Simulation summary

WC predicts that VKCs2Br6 [No. 225] (no spin) has an energy relative to the ferromagnetically initialized configuration of 827.8 meV per V atom. r2SCAN+D3(BJ) predicts that PtSnVSe6 [No. 8] (spins alternating (001) planes) (remark: doubtful: it includes the strain energy of another functional's geometry) has an energy relative to the ferromagnetically initialized configuration of 14.64 meV per V atom. r²SCAN predicts that Ta5VPt2 [P-4m2] (spins alternating (110) planes) (remark: doubtful: it includes the strain energy of another functional's geometry) has an energy relative to the ferromagnetically initialized configuration of 51.65 meV per V atom. HSE gives PbVO3 [P21/m] (spins alternating (010) planes) (remark: doubtful: it includes the strain energy of another functional's geometry) an energy relative to the ferromagnetically initialized configuration of 6.90 meV per V atom. LAK predicts that V2SnO6 [P-31m] (no spin) (remark: doubtful: it includes the strain energy of another functional's geometry) has an energy relative to the ferromagnetically initialized configuration of 282.7 meV per V atom. r²SCAN gives VNaCs2ClF5 [No. 107] (spins alternating (110) planes) (remark: doubtful: it includes the strain energy of another functional's geometry) an energy relative to the ferromagnetically initialized configuration of -0.50 meV per V atom. r²SCAN gives V2WO6 [No. 5] (spins alternating (110) planes) (remark: doubtful: it includes the strain energy of another functional's geometry) an energy relative to the ferromagnetically initialized configuration of 90.72 meV per V atom. mBEEF gives Pt2VS6 [No. 148] (spins alternating (0001) planes) (remark: doubtful: it includes the strain energy of another functional's geometry) an energy relative to the ferromagnetically initialized configuration of 14.82 meV per V atom.